r2SCAN+D3(BJ) predicts that P substituting for S (next to 3 Sn) in Sn3GeS4Se4 [P2/m] (1 in 8) has a unit-cell edge length a of 5.948 angstrom, a cell length b of 3.714 angstrom, a c-axis length of 12.80 angstrom, an average distance from the dopant site to its 3 nearest neighbors of 2.602 angstrom and a ΔV/V (per-atom volumes) of -2.080 %.
hybrid DFT (HSE06) gives WMoGeSi3 [P4/mmm] an electronic DOS in a window of about ±0.4 eV centered on the Fermi energy of 0.075 states/eV per atom.
MS1 predicts that F_O in SrRu2O6 [P-31m, #162] (1 in 18) has a total magnetic moment per cell of 3 μB and a largest local spin magnetic moment μ_spin of 1.787 μB.
vdW-DF2 predicts that the (0 1 0) facet of CuVO3 [Cm, #8] (7.8 Å film) has a total magnetic moment per atom of 0.00 μB per atom.
r2SCAN+D3(BJ)+SOC predicts that W_Ti^{0} in W2TiMoS8 [P3m1, #156] (48-atom cell, from the pure elements) (remark: doubtful: it includes the strain energy of another functional's geometry) has a formation energy of 1.92 eV.
hybrid DFT (HSE06) gives the (110) surface of WN [Pm-3m] (12.5 Å film) (remark: doubtful: it includes the strain energy of another functional's geometry) a γ_surf of 3.67 J/m^2.
hybrid DFT (HSE06) predicts that Cs_K^{0} in CsK2Br3 [Immm, #71] (30-atom cell) has a theoretical widest band gap in the vicinity of the Fermi level of 5.439 eV and a theoretical energy of the lowest unoccupied state relative to the highest occupied state of 5.439 eV.
DFT-PBEsol predicts that Y_Gd in cubic Laves phase GdNi2 (1 in 8) has a ΔE_sub of 0.02 eV.
DFT-PBEsol predicts that Cl_F in Fr2CuF6 [Fm-3m, #225] (1 in 24) (remark: doubtful: the cells may differ in a second way, such as a distortion that only some of them made, so their differences needn't come from the stated change) has an electronic DOS in a window of about ±0.4 eV centered on the Fermi energy of 0.352 states/eV per atom.
DFT (r2SCAN) gives Fe2Pt [Fd-3m, #227] an electronic DOS in a window of about ±0.4 eV centered on the Fermi energy of 0.474 states/eV per atom, a spin polarization near EF of -48.06 % and a largest local spin magnetic moment μ_spin of 2.848 μB.
rMS-RPBEl predicts that GaBAl6N4As4 [P1, #1] (remark: doubtful: it includes the strain energy of another functional's geometry) has a formation enthalpy of -0.46 eV atom⁻¹.
DFT-PBEsol gives Cr_Mo in V2MoAl [P4_2/mmc, #131] (1 in 8) an electronic DOS in a window of about ±0.4 eV centered on the Fermi energy of 1.211 states/eV per atom.
DFT (r2SCAN) gives V_Co^{0} (site 1 of 2) in RhCo3Al4 [P4/mmm, #123] (32-atom cell) (remark: doubtful) a spin polarization near EF of 39.67 %.
DFT (LDA) gives the (001) surface of ScCuSSe [C2/m] (11.7 Å film) an ionisation energy of 5.05 eV.
PET-OMAD-S (machine-learned potential) predicts that InGaAl2N3P [Cm] has an energy of mixing ΔE_mix (reference states: Ga2Al2N3P and In2Al2N3P, both in space group Cmm2) of 13.75 meV atom⁻¹.
optB86b-vdW predicts that a neutral Zr interstitial in HfZrTiPd4As4 [P1] (33-atom cell, from the pure elements) (remark: doubtful: it includes the strain energy of another functional's geometry) has a formation energy of -1.70 eV.
r2SCAN+SOC gives the (1 0 0) facet of MoPd2 [Cmcm, #63] (4.1 Å film) (remark: doubtful: it includes the strain energy of another functional's geometry) a γ_surf of 2.33 J/m^2.
DFT-PBEsol gives Ca2PdIn [P4/mmm, #123] an electronic DOS in a window of about ±0.4 eV centered on the Fermi energy of 0.533 states/eV per atom.
hybrid DFT (HSE06) predicts that ordered PtSSe0.5Te0.5 [Cm, #8] (remark: doubtful: the average over energy may be far from the value at the Fermi level itself, and can even change the other way) has an electronic DOS in a window of about ±0.4 eV centered on the Fermi energy of 0.085 states/eV per atom.
HSE06+D3(BJ) gives Ti_Sn^{0} (site 2 of 3) in TiSn3S2Se6 [P3m1, #156] (36-atom cell, from the pure elements) (remark: doubtful: it includes the strain energy of another functional's geometry) a formation energy of -1.79 eV.
HSE03 gives ordered RhPSe0.5S0.5 [P2_1, #4] a strong optical absorption onset E_onset at 10 μm⁻¹ of 2.294 eV, an optical reflectance for 589 nm light of 44.72 %, an optical constant n at 589 nm of 5.036, an extinction coefficient at 589 nm of 0.098, an optical constant n at 193 nm of 1.924 and an extinction coefficient at 193 nm of 2.516.
hybrid DFT (HSE06) predicts that the (110) surface of Pb2HgO2Cl2 [C2/m] (7.3 Å film) has an ionisation energy of 7.47 eV.
DFT (r2SCAN) predicts that Cu2In2Te3S [C2] has a formation enthalpy of -0.42 eV atom⁻¹.
MACE-MPA-0 (machine-learned potential) gives Ba2SiSe2S2 [P2_1/m, #11] a G_VRH of 7.94 GPa, a Young's modulus E in the Hill approximation of 21.77 GPa, a frequency of the highest optical mode at Γ in the computed cell of 489.2 cm-1, an energy of mixing ΔE_mix (reference states: Ba2SiSe4 and Ba2SiS4, both in space group P21/m) of 18.31 meV atom⁻¹, a polycrystalline Poisson's ratio ν (Hill average) of 0.371 and a longitudinal sound velocity vl (polycrystalline) of 3.039 km/s.
DFT (LDA) predicts that the (0 0 1) facet of YIrGa [Pnma, #62] (11.5 Å film) has a work function φ of 2.76 eV.
DFT-PBEsol predicts that Ti6IrPd [Pm-3, #200] has an electronic DOS in a window of about ±0.4 eV centered on the Fermi energy of 1.335 states/eV per atom.
hybrid DFT (HSE06) gives Cd substituting for Zn in Pt5PdZn2 [Pbam] (1 in 8) (remark: doubtful: it includes the strain energy of another functional's geometry) a ΔE_sub of 0.64 eV.
CAM-B3LYP predicts that Ta substituting for Zn in zinc-blende ZnS [F-43m] (1 in 27) (remark: doubtful: the k-mesh, or the interpolation on it, may be too coarse) has a theoretical widest band gap in the vicinity of the Fermi level of 2.668 eV, a total magnetic moment per cell of 3 μB and a largest local spin magnetic moment μ_spin of 1.332 μB. Experimentally, undoped ZnS (sphalerite, F-43m) has a band gap of 3.6 eV.
r2SCAN+D3(BJ) predicts that ordered Mg2Al0.5Ga1.5S5 [Cm, #8] has a crystal density of 3.059 g/cm3, an average nearest-neighbor distance of 2.328 angstrom, a unit-cell edge length a of 30.98 angstrom, a cell length b of 3.679 angstrom, a c-axis length of 6.363 angstrom and a conventional-cell β of 101.8 deg.
BLYP gives ordered CdSe0.5Te0.5 [Pmn2_1, #31] a formation enthalpy of -0.62 eV atom⁻¹.
DFT-PBEsol predicts that P_Rh^{0} in SrRh2P2 [I4/mmm, #139] (25-atom cell, from the pure elements) has a formation energy of 2.21 eV.
MACE-MPA-0 (machine-learned potential) predicts that CoNi4Cu3 [P3m1] has a K0 of 167 GPa.